Relaxed structures from a DFT study of As on Al's site in InAl7N8 (Cm)

They can include metastable forms and reference structures, such as a clean host or a free molecule. Learned potentials proposed many of the starting structures, and made any amorphous part.

A periodic cell (Al27AsIn4N32, charge -2), relaxed in r2SCAN with forces of up to 0.45 eV/Å left:
64
Lattice="-5.0701 6.3149 5.4776 5.0701 6.3149 -5.4776 -5.1002 6.3149 -5.4806" pbc="T T T"
In -0.032 12.625 -10.94
Al 0.004 11.032 -8.183
N -0.739 9.473 -7.434
As -2.965 12.568 -7.379
Al -2.625 9.422 -7.328
Al -2.622 15.791 -7.308
N -2.996 6.307 -5.469
N -3.158 9.488 -5.468
In 0.022 9.478 -5.483
N 2.125 9.506 -5.482
N -3.159 15.764 -5.457
Al -0.025 6.305 -5.445
N 1.93 6.301 -5.441
Al -5.109 9.474 -5.43
Al -5.107 15.769 -5.431
N -2.993 12.634 -5.127
Al -2.541 7.898 -4.553
N -0.68 7.777 -4.514
Al 2.541 7.921 -4.543
N -5.719 10.939 -4.457
Al -2.524 11.032 -4.45
N -5.719 14.302 -4.462
N -5.751 17.243 -4.453
N -5.755 8 -4.447
N -0.64 11.14 -4.432
Al -2.522 14.227 -4.444
N 1.727 4.386 -2.952
N 1.749 8.12 -2.878
N -3.158 4.613 -2.778
N -3.153 8.005 -2.797
Al -0.098 4.768 -2.718
Al -0.117 7.849 -2.725
Al -5.055 7.908 -2.708
Al -5.084 11.021 -2.718
Al 0.011 11.052 -2.697
Al -5.085 14.222 -2.722
N -3.18 11.011 -2.65
N -3.182 14.235 -2.643
N -0.974 6.315 -1.997
N -5.805 9.457 -1.948
N -0.708 12.623 -1.948
N -0.592 3.134 -1.777
Al -2.488 3.159 -1.813
N -4.993 6.317 -1.759
Al -2.908 6.31 -1.817
Al -2.482 9.453 -1.832
N -0.584 9.481 -1.79
Al -7.572 12.61 -1.809
N -5.653 12.621 -1.815
Al -2.6 12.622 -1.821
In 0.02 6.302 -0.114
N -2.934 9.401 -0.036
In -5.036 9.466 0.01
Al -5.037 6.313 0.095
N -3.093 6.3 0.156
Al -7.617 11.035 0.938
Al -2.523 10.982 0.912
Al -2.491 4.737 0.988
N -5.707 7.799 1.049
Al -2.492 7.868 0.983
N -5.761 11.161 0.971
N -3.15 4.761 2.798
N -3.15 7.817 2.795
Al -5.058 7.882 2.783

A periodic cell (Al27AsIn4N32, charge -3, atomic moments summing to 0.6 μB), relaxed in r2SCAN with forces of up to 0.32 eV/Å left:
64
Lattice="-5.0701 6.3149 5.4776 5.0701 6.3149 -5.4776 -5.1002 6.3149 -5.4806" pbc="T T T"
Al -0.007 11.04 -8.19
N -0.728 9.475 -7.425
Al -2.614 9.407 -7.309
N -3.003 6.315 -5.469
Al -0.014 6.315 -5.456
In 5.056 6.315 -5.473
N -3.16 9.476 -5.463
In 0.049 9.468 -5.466
N 2.143 9.528 -5.518
N -3.16 15.784 -5.462
Al -5.114 9.489 -5.445
Al -5.114 15.771 -5.445
N -3.005 12.63 -5.108
N -0.694 7.77 -4.514
Al -2.55 7.897 -4.541
Al 2.548 7.919 -4.548
N -5.741 8.018 -4.467
N -5.723 10.953 -4.466
Al -2.531 11.037 -4.474
Al -2.531 14.222 -4.474
N -5.722 14.307 -4.466
N -5.741 17.242 -4.467
N -0.641 11.134 -4.434
N 1.71 4.255 -2.976
N 1.71 8.377 -2.977
N -3.164 4.641 -2.783
N -3.164 7.99 -2.782
Al -0.066 4.792 -2.735
Al -0.066 7.838 -2.736
Al -5.077 7.904 -2.713
Al -5.077 11.027 -2.73
N -3.179 10.999 -2.664
Al 0.02 11.049 -2.702
Al -5.077 14.233 -2.731
N -3.179 14.261 -2.664
As 2.124 6.316 -2.433
N -0.958 6.315 -1.953
N -0.707 12.63 -1.966
N -5.798 9.47 -1.947
Al -2.601 12.63 -1.871
N -0.595 3.145 -1.791
Al -2.482 3.178 -1.835
N -5.043 6.315 -1.756
Al -2.902 6.315 -1.8
Al -7.684 9.539 -1.832
Al -2.482 9.453 -1.834
N -0.595 9.485 -1.791
Al -7.564 12.63 -1.805
N -5.648 12.63 -1.826
In 0.092 6.314 -0.123
N -2.927 9.418 -0.04
In -5.021 9.477 0.012
N -3.151 12.63 -0.043
Al -5.067 6.315 0.091
N -3.117 6.315 0.153
Al -7.62 11.049 0.936
Al -2.523 11.026 0.93
Al -2.494 4.749 0.981
N -5.711 7.812 1.044
Al -2.494 7.882 0.981
N -5.763 11.175 0.964
N -3.144 4.82 2.797
N -3.144 7.81 2.797
Al -5.05 7.896 2.775

A periodic cell (Al27AsIn4N32, charge -1, atomic moments summing to 0.6 μB), relaxed in r2SCAN with forces of up to 0.28 eV/Å left:
64
Lattice="-5.0701 6.3149 5.4776 5.0701 6.3149 -5.4776 -5.1002 6.3149 -5.4806" pbc="T T T"
In -0.034 12.62 -10.939
Al 0.036 11.023 -8.186
N -0.742 9.48 -7.436
As -2.774 12.619 -7.403
Al -2.633 9.44 -7.309
Al -2.633 15.795 -7.307
N -2.998 6.305 -5.471
N -3.168 9.48 -5.461
In 0.01 9.481 -5.484
N 2.118 9.494 -5.48
N -3.168 15.761 -5.46
Al -0.031 6.304 -5.447
N 1.923 6.304 -5.44
Al -5.115 9.46 -5.428
Al -5.116 15.777 -5.428
N -3.024 12.62 -5.258
Al -2.545 7.894 -4.552
N -0.685 7.777 -4.514
Al 2.534 7.914 -4.544
N -5.726 10.923 -4.453
Al -2.538 11.028 -4.474
Al -2.54 14.212 -4.473
N -5.726 14.314 -4.454
N -5.758 7.992 -4.438
N -0.654 11.15 -4.44
N -5.758 17.246 -4.439
N 1.737 4.535 -2.85
N -3.123 4.62 -2.771
N -3.122 7.989 -2.773
N 1.739 8.065 -2.844
Al -0.139 4.73 -2.736
Al -5.034 7.901 -2.709
Al -0.14 7.876 -2.735
Al -5.094 11.017 -2.713
N -3.187 11.02 -2.671
Al -0.003 11.057 -2.701
Al -5.095 14.222 -2.715
N -3.187 14.218 -2.669
N -0.859 6.303 -1.981
N -5.812 9.443 -1.958
N -0.716 12.619 -1.945
Al -2.491 3.137 -1.817
N -0.594 3.12 -1.786
N -4.99 6.305 -1.757
Al -2.856 6.305 -1.81
Al -2.49 9.471 -1.818
N -0.593 9.487 -1.787
Al -7.582 12.618 -1.814
N -5.662 12.62 -1.817
Al -2.604 12.619 -1.818
In -0.025 6.304 -0.059
In -5.058 9.444 -0.005
N -2.952 9.427 -0.005
Al -5.01 6.305 0.094
N -3.066 6.303 0.15
Al -7.615 11.031 0.927
Al -2.536 11.007 0.933
Al -2.496 4.726 0.989
N -5.725 7.775 1.038
Al -2.495 7.881 0.989
N -5.756 11.147 0.964
N -3.162 4.759 2.792
N -3.162 7.846 2.79
Al -5.073 7.867 2.776

A periodic cell (Al27AsIn4N32, charge -1, atomic moments summing to 0.6 μB), relaxed in r2SCAN with forces of up to 0.12 eV/Å left:
64
Lattice="-5.0701 6.3149 5.4776 5.0701 6.3149 -5.4776 -5.1002 6.3149 -5.4806" pbc="T T T"
Al 0.027 11.022 -8.195
As -2.45 12.631 -7.73
N -0.748 9.488 -7.433
Al -2.644 9.44 -7.298
Al -2.644 15.822 -7.299
N -0.231 12.631 -7.24
N -3.012 6.316 -5.467
N 1.895 6.316 -5.465
In 5.048 6.317 -5.463
In 0.007 9.478 -5.477
N 2.111 9.492 -5.475
In -5.051 12.631 -5.516
Al -0.046 6.316 -5.446
Al -5.125 9.486 -5.434
N -3.176 9.478 -5.448
Al -5.126 15.776 -5.434
N -3.177 15.785 -5.448
N -3.012 12.631 -5.248
N -0.704 7.785 -4.498
Al -2.564 7.897 -4.54
Al 2.536 7.901 -4.526
N -5.744 8.02 -4.451
N -5.751 10.948 -4.46
Al -2.548 11.047 -4.484
Al -2.547 14.216 -4.484
N -5.751 14.314 -4.46
N -5.744 17.243 -4.451
N -0.659 11.15 -4.439
N 1.73 4.515 -2.832
N 1.73 8.118 -2.833
N -3.141 4.69 -2.73
Al -0.115 4.72 -2.736
Al -5.043 7.924 -2.718
N -3.141 7.942 -2.729
Al -0.116 7.912 -2.736
Al -5.111 11.032 -2.72
N -3.203 11.016 -2.674
Al -0.017 11.069 -2.701
Al -5.11 14.23 -2.72
N -3.203 14.247 -2.675
N -0.753 6.316 -1.968
N -5.818 9.459 -1.956
N -0.735 12.631 -1.948
N -0.612 3.133 -1.788
Al -2.507 3.152 -1.808
Al -2.675 6.316 -1.802
Al -2.507 9.48 -1.808
N -0.612 9.499 -1.788
Al -7.595 12.631 -1.812
N -5.677 12.631 -1.815
Al -2.628 12.631 -1.833
In -5.064 9.469 0.001
N -2.96 9.455 0.003
Al -5.069 6.316 0.09
N -3.114 6.316 0.086
Al -7.634 11.05 0.937
Al -2.519 4.74 0.975
N -5.729 7.796 1.039
Al -2.519 7.893 0.975
Al -2.535 11.047 0.952
N -5.774 11.163 0.979
N -3.174 4.784 2.784
N -3.174 7.849 2.785
Al -5.087 7.878 2.777
